{"compound": "Pt7Sb", "space_group": "Fm-3m", "method": "r²SCAN", "minimum Pt–Pt interatomic distance [Å]": 2.82, "Pt–Sb nearest-neighbor distance [Å]": 2.82}
{"compound": "Pb3(IO3)2Cl4", "space_group": "C2/c", "method": "r²SCAN", "I–O nearest-neighbor distance [Å]": 1.82, "Pb–O nearest-neighbor distance [Å]": 2.50, "Pb–Cl nearest-neighbor distance [Å]": 2.90}
{"compound": "Cu6PdMn", "space_group": "P-6m2", "method": "r²SCAN", "minimum Cu–Cu interatomic distance [Å]": 2.55, "Mn–Cu nearest-neighbor distance [Å]": 2.60, "Pd–Cu nearest-neighbor distance [Å]": 2.60}
{"compound": "La5Pt4AuAl15", "space_group": "I4mm", "method": "r²SCAN", "Pt–Al nearest-neighbor distance [Å]": 2.46, "Au–Al nearest-neighbor distance [Å]": 2.52, "La–Al nearest-neighbor distance [Å]": 3.22}